Calculated properties

Calculations on an O atom (bonded to 1 Ga and 2 Zn; 2.90 Å from the defect) at an O vacancy holding two H (charge +2; as one H on metal and a hydroxyl; the missing O was bonded to 1 Ga and 2 Zn; nearest metals Ga at 1.9 Å, Zn at 2.0 Å, Zn at 2.5 Å, Ga at 3.3 Å and Zn at 3.4 Å) in a-In–Ga–Zn–O with cation ratio In:Ga:Zn = 1:1:2 with r2SCAN (remark: not checked against measurements; a learned potential made the glass; without the cell's charged background, about 0.2 eV higher per unit of positive charge; with the core hole its sign may differ) yield an initial-state chemical shift of the O 1s binding energy from its mean in the defect-free film of -0.05 eV and an O 1s binding energy shift without final-state effects, relative to the same atom in the absence of the defect of 0.25 eV.
Calculations on Cl on O's site in amorphous In-Ga oxide (In:Ga = 3:1) (mean over sites) with HSE06 (relaxed in HSE06) + transition-state theory with r2SCAN prefactors (remark: a learned potential made the glass; not checked against measurements; a lower hop is often missed; one hop doesn't show how mobile it is) yield a log10 of the lowest-barrier hop rate per second, charge +1, Cl moving to another site, at 100 °C of -4.8, a log10 of the lowest-barrier hop rate per second, charge +1, Cl moving to another site, at 250 °C of 0.3 and a log10 of the lowest-barrier hop rate per second, charge +1, Cl moving to another site, at 400 °C of 3.1.
Calculations on a single Ir adatom at a B step (with a triangular microfacet), with Sn in every second site of its edge, of Ir(111) with transition-state theory on r2SCAN+rVV10 (remark: this method missed its lab check on barriers; the search for paths was incomplete; the adatom is metastable, as it's lower once it enters or rearranges the surface; a saddle lies slightly off the traced path; the added element's arrangement is assumed) yield a Γ_edge per path for hops along the step foot at 25 °C of 0.00043 s⁻¹.
With PBEsol on HSE06 geometries, we obtain for the W–vacancy complex (W_Hf–V_Zr) in HZO (space group Pc) (polar orthorhombic, layer-by-layer Hf/Zr ordering on (001), defect charge -3, total spin 1/2, defect point group ≈ C1) a combined contribution of all hafnium atoms to the net spin magnetisation of 0.01 electrons, a combined contribution of all oxygen atoms to the net spin magnetisation of 0.24 electrons, a combined contribution of all tungsten atoms to the net spin magnetisation of 0.69 electrons and a combined contribution of all zirconium atoms to the net spin magnetisation of 0.06 electrons.
With RPBE//rev-vdW-DF2, we obtain for Ru(dmbd)(CO)3 adsorbed on Al-terminated RuAl(100) precovered with 22.3 Ru per nm² (1.61 nm² cell, dmbd: 2,3-dimethylbutadiene) (remark: the same calculation in rev-vdW-DF2 missed its lab check on clean surfaces; an adsorbed state may be short-lived; it may split as it lands; the search may have missed a lower arrangement of the layer; it binds differently on the clean surface) a shift in adsorption energy vs. the clean surface (positive if weaker) of -3.01 eV.
Calculations on randomly placed Sb atoms on Si sites in CoSi2 (space group Fm-3m) (12.1 per 100 lattice sites, or 18% of the Si sites) with PBEsol yield a shortest Sb–Sb distance of 2.81 Å, a minimum Sb–Co nearest-neighbor distance of 2.37 Å, a minimum Sb–Si nearest-neighbor distance of 2.66 Å, a shortest Co–Co distance of 3.49 Å, a minimum Co–Si nearest-neighbor distance of 2.18 Å and a shortest Si–Si distance of 2.51 Å.
Calculations on gaseous MoMe(CO) (name: carbonyl(methyl)molybdenum) with binary-encounter-Bethe (BEB) theory on G0W0 levels//ωB97X-D3(BJ) (remark: not checked against measurements) yield a total electron impact ionisation cross-section at 8 eV of 0.0180 Å², a total electron impact ionisation cross-section at 10 eV of 0.796 Å², a total electron impact ionisation cross-section at 12 eV of 1.92 Å², a total electron impact ionisation cross-section at 15 eV of 3.67 Å², a total electron impact ionisation cross-section at 20 eV of 6.42 Å² and a total electron impact ionisation cross-section at 30 eV of 10.1 Å².
With DD-r2SCAN, we obtain for the N–vacancy complex (N_O–V_O) in monoclinic gallium(III) oxide (3-fold Ga-coordinated O site (mean distance 1.91 Å) and 4-fold Ga-coordinated O site (mean distance 2.01 Å), total magnetic moment 0 μB for q = +1 and 1 μB for q = 0, metastable configuration for q = +1) (remark: one charge is never the lowest (negative U); one vibration describes it poorly; the host also self-traps holes; from an extrapolated curve; such barriers missed their lab check, and real ones can be far lower) a Marcus barrier for hole capture in charge state 0 of 0.45 eV.
With r2SCAN+rVV10, we obtain for an S vacancy with added Cl near the interface of amorphous Al2O3 on monolayer MoS2 (at a depth of 1.5 Å in single-layer MoS2 from interface 1) (remark: one site in one model; not checked against measurements) an energy of the passivation reaction with Cl2 molecules as the atom reservoir, Fermi level at the mid-gap of monolayer MoS2, exothermic < 0 of -2.52 eV and a passivation reaction energy (negative if exothermic) from HCl, releasing 1/2 H2 (Fermi level at mid-gap of monolayer MoS2) of -1.56 eV.
With ωB97M-V/SMD//B3LYP-D4, we obtain for Si-H scission by HF (aq., SiH(SiH3)F-H cluster for Si) (plus 3 explicit H2O, etchant conc. 1 M, proceeding associatively) (remark: this method missed its lab check) a relative Gibbs energy of the pre-reactive complex (25 °C, separated reactants as zero) of 25.9 kJ/mol, a free energy of the adduct intermediate relative to the isolated reactants at 25 °C of 31.4 kJ/mol, a G_rel of the second TS (Si–H bond rupture with H transfer, 25 °C, zero at the isolated reactants) of 58.3 kJ/mol and a ΔG of the product complex vs. separated reactants (25 °C) of -67.8 kJ/mol.
With DD-r2SCAN, we obtain for Cu on Ga's site next to interstitial H in zinc-blende GaAs (space group F-43m) (net spin 1 μB at charge 0 and 0 μB at charge -1) (remark: such values missed their lab check) a Franck–Condon shift dFC in charge state 0, from the geometry of charge state -1 of 0.07 eV, an electron–phonon coupling strength (Huang–Rhys factor) in charge state 0, from the geometry of charge state -1 of 4.4, a ħΩ (charge 0, 0/-1 configuration coordinate) of 13 meV, a Franck–Condon shift dFC in charge state -1, from the geometry of charge state 0 of 0.08 eV, an electron–phonon coupling strength (Huang–Rhys factor) in charge state -1, from the geometry of charge state 0 of 5.1 and a ħΩ (charge -1, 0/-1 configuration coordinate) of 14 meV.
Calculations on the gas-phase dissociative ionization e⁻ + PH2(SMe) → PH2 + SMe⁺ (rearranged) + 2 e⁻ with ωB97M-V//ωB97X-D3(BJ) (remark: not checked against measurements) yield a thermodynamic energy threshold E_thr at 0 K of 10.61 eV.
Calculations on an O atom (bonded to 2 In and 2 Zn; 3.81 Å from the defect) (the lower in coupling of 2 such) at interstitial H (charge -1; as a hydroxyl; nearest metals In at 2.6 Å, In at 2.7 Å, In at 3.2 Å, In at 3.2 Å and In at 3.4 Å) in a-InZnO (In:Zn = 1:1) with HSE06 on r2SCAN geometries (remark: such values missed their lab check; a learned potential made the glass; it may ionize in a larger cell; metals trap two of the electrons, and in HSE06 such forms are almost never as stable as charge +1) yield a ¹⁷O quadrupole coupling C_Q (eQV_zz/h) of -3.47 MHz.
Calculations on the Si2Cl6 adsorbate on the Si termination of TiSi2(111) (C54 structure) with an existing bromine adlayer of 8.8 atoms nm⁻² (periodic surface cell of 1.36 square nanometres) with optB88-vdW//rev-vdW-DF2 (remark: the same calculation in rev-vdW-DF2 missed its lab check on clean surfaces; the surface itself rearranges; the layer rearranges into a lower form than its reference; the search may have missed a lower arrangement of the layer; may include a further rebuilding of the surface; the layer is metastable) yield an adsorbate binding energy (negative = attractive) of -0.54 eV and a shift in adsorption energy vs. the clean surface (positive if weaker) of 0.11 eV.
With r2SCAN+rVV10 on r2SCAN geometries, we obtain for Rh_i in amorphous TiO2 (charge q = +3, EF − E_VBM = Eg/2, mean of the per-cell minimum-energy sites) (remark: not checked against measurements; a learned potential made the glass) a solution energy relative to bulk Rh of -0.69 eV and a solution energy relative to a free rhodium atom of -6.47 eV.
Calculations on CH3CH(CH3)OH adsorbed on a (110) molybdenum surface already carrying 2.3 acetylacetonate groups per square nanometer (1.75 nm² cell, acac: acetylacetonate) with r2SCAN+rVV10//rev-vdW-DF2 (remark: the same calculation in rev-vdW-DF2 missed its lab check on clean surfaces; the layer has a lower arrangement that the search missed) yield an adsorbate binding energy (negative = attractive) of -0.84 eV.
With ωB97M-V/SMD//B3LYP-D4, we obtain for the aqueous-phase Si–N bond cleavage of Si(OSiH3)2(NH2)–NHSiH3 (silicon oxynitride cluster) by F⁻ in the presence of NH4⁺ (explicit solvation by 3 extra waters, 1 molar etchant in preassociated form, associative channel) (remark: this method missed its lab check) a ΔG of the product complex vs. separated reactants (25 °C) of -29.0 kJ/mol.
Calculations on rocksalt MgO with 1 substitutional Ge_Mg and 1 V_Mg per 16 f.u. (zero-stress geometry in I4/mmm, lowest-energy atomic arrangement found, axes chosen so that apc ≤ bpc ≤ cpc) with PBEsol (remark: not checked against measurements) yield an a-axis length of 4.205 Å, a unit-cell dimension b of 4.205 Å, a unit cell parameter c of 4.210 Å and a volume per formula unit of 18.61 Å^3.
With optB88-vdW on rev-vdW-DF2 geometries, we obtain for an ordered monolayer of the sulfonic acid C18H38O3S (R-SO3H → RSO3* + ½ H2, R = octadecyl) on clean Ag(111) single-crystal surface (areal density 3.47 nm⁻², 1-molecule supercell) (remark: not checked against measurements) a SAM formation energy per molecule vs the unfunctionalized surface and gas-phase precursor (negative if exothermic) of -2.98 eV.
Calculations on an O atom (bonded to 1 Ga and 2 Zn at 1.80 to 1.96 Å) in a-GaZnO (Ga:Zn = 1:1) (pristine, quenched model 4) with LAK on r2SCAN geometries (remark: such values missed their lab check; a learned potential made the glass) yield a ¹⁷O quadrupole coupling C_Q (eQV_zz/h) of 5.16 MHz.
With DD-PBE0 on r2SCAN+rVV10 geometries, we obtain for (Sc, Li) co-doped rutile TiO2 (1 Ti-site Sc and 1 interstitial Li in 16 f.u.) (most favorable arrangement found, P1 symmetry, no external stress) (remark: not checked against measurements; the rutile cell can't hold a distortion that may lower it) a theoretical VBM–CBM gap of 3.2 eV.
Calculations on a Si dangling bond (backed by three Si, a centre of the Pb family) near the interface of SiO2 on Si0.75Ge0.25(110) with the in-plane lattice parameter of the Si0.75Ge0.25 fixed to that of Si (0.9 Å into the Si0.75Ge0.25 from interface 1, total charge 0, reaction: Si• + HF → Si-F + H) with LC-ωPBE (remark: one path at one site in one model; not checked against measurements) yield a reaction energy at infinite separation of reactants and products of 0.18 eV.
Calculations on an O atom (bonded to 2 In and 2 Zn; 3.53 Å from the defect) at an O vacancy with one H 2.3 Å away (charge +1; as H on metal; the missing O was bonded to 1 In, 1 Ga and 1 Zn; the metals nearest to the vacant site are In at 2.1 Å, Zn at 2.4 Å, Ga at 3.3 Å, In at 3.5 Å and Zn at 3.7 Å) in amorphous InGaZnO4 with a low mass density of 5.24 g cm⁻³ with r2SCAN (remark: such values missed their lab check; a learned potential made the glass; includes a lasting rearrangement of the glass) yield a ¹⁷O quadrupole coupling C_Q (eQV_zz/h) of -1.75 MHz and an EFG asymmetry parameter η of 0.56.
Calculations on Zn_3 on fully CH3-terminated Si(111) (one CH3 on each top Si atom) (unreacted on the surface) with r2SCAN+rVV10 (remark: this method missed its lab check; may include a change of the surface itself) yield an E(heaped or upright) − E(flat-lying) of 0.17 eV.
With r2SCAN on HSE06 geometries, we obtain for the Ge–Zn complex (Ge_Al–Zn_Al) in 2H-aluminum nitride (charge -1, spin 1/2, about C1 symmetry, nucleus: Al with 4 N at 1.89 to 1.90 Å, 5.21 Å from the atom with the most spin) (remark: this charge is never the stable one) an e²qQ/h of ²⁷Al of 1.90 MHz and a Voronoi atomic spin population ρ of 0.004 electrons.
Calculations on one Ne atom on free-standing monolayer 1H-MoS2 with a vacancy of one Mo and all its six S neighbours (physically adsorbed) with r2SCAN+rVV10 yield a d⊥ from the sheet midplane of 2.86 Å, an in-plane radial distance r from the defect center of 0.05 Å, an atoms-in-molecules (Bader) charge of the neon atom of -0.02 e, a minimum Ne(guest)–S(sheet) distance of 3.59 Å, a minimum Ne(guest)–Mo(sheet) distance of 4.18 Å and a maximal single-atom displacement in the host sheet of 0.00 Å.
Calculations on interstitial Ti in diamond-cubic Ge (space group Fd-3m) (at the measured lattice, charge +1, spin 3/2, about Td symmetry, nucleus: Ge with 4 Ge at 2.43 to 2.45 Å, 5.0 Å from the atom with the most spin, mean of 4 alike) with r2SCAN on HSE06 geometries yield a Voronoi atomic spin population ρ of 0.006 electrons.
With LAK with a full core hole on r2SCAN geometries, we obtain for an O atom (of a hydroxyl; neighbours Ga at 2.04 Å (which has 5 O), Zn at 2.19 Å (5 O), In at 2.21 Å (7 O); H at 0.974 Å; 0.97 Å from the defect) at interstitial H (charge +1; as a hydroxyl; nearest metals Zn at 2.3 Å, Ga at 2.4 Å, In at 2.6 Å, Ga at 3.0 Å and In at 3.0 Å) in a-In–Ga–Zn–O with cation ratio In:Ga:Zn = 3:2:1 (remark: such values missed their lab check; a learned potential made the glass) a ΔE_onset (O K-edge XAS, relative to the same atom without the defect) of 1.95 eV and an E_centroid(with defect) − E_centroid(without defect) for the same atom's O K-edge absorption of 0.93 eV.
With HSE06, we obtain for C on O's site with added F near the interface of amorphous Al2O3 on amorphous InGaZnO4 (1.2 Å into the amorphous InGaZnO4 from interface 1) (remark: one site in one model; shallow levels aren't counted; includes a wider rearrangement of the stack; its depth differs with its charge) an equilibrium charge state over the entire bandgap of amorphous InGaZnO4 of 5 e.
Calculations on an unsupported (01-11)-oriented slab of 6 cation layers from the P-3m1 hexagonal polymorph of La2O3 (2 O added as peroxide to each face per 55 Å² cell, 2×1, Miller indices referred to a 3.9 × 3.9 × 6.1 Å cell) with r2SCAN+rVV10 (remark: not checked against measurements; the k-mesh can miss a band edge) yield an ionization energy averaged over both surfaces of 5.84 eV, a χ (mean of both faces) of 1.90 eV and a theoretical VBM–CBM gap (counting any surface states) of 3.9 eV.
Calculations on the Si–Ti complex (Si_N–Ti_Si) in beta-silicon nitride (space group P63/m) (charge 0, spin 1/2, on the N site with 3 Si at a mean 1.73 Å, about Cs symmetry, nucleus: N with 3 Si at 1.75 to 1.85 Å and 1 Ti at 2.35 Å, 2.35 Å from the atom with the most spin) with HSE06 yield a principal component of A(¹⁴N) with the smallest absolute value of -2.50 MHz, a principal component of A(¹⁴N) with the second-largest magnitude of -2.82 MHz, a largest-magnitude principal component of the nitrogen-14 hyperfine interaction of -3.58 MHz and a core spin-polarisation contribution to the ¹⁴N Fermi contact term of 0.40 MHz.
With r2SCAN+rVV10, we obtain for the reaction N-H* + SiH3(NiPr2) → N-SiH3* + HNiPr2 (first ligand exchange) on GaN (10-10) facet with one Ga–NH2 bond per top Ga and one N–H bond per top N (computational cell spanning 0.99 nm^2) a reaction-induced change in the cell's outward surface dipole, with any gaseous byproduct removed, relative to the surface before the step of -0.13 e Å.